1. an extra Cl atom in amorphous Ta50Si20N30, mean over cells: r²SCAN on a learned potential's geometries (remark: a lower path may have been missed; the chain of hops may not join up in DFT; a learned potential made the glass) mean hop length along the easiest endless path 1.4 Å
2. an extra N atom in amorphous Ir45Ta55, mean over cells: r²SCAN on a learned potential's geometries (remark: a learned potential made the glass) mean hop length along the easiest endless path 1.4 Å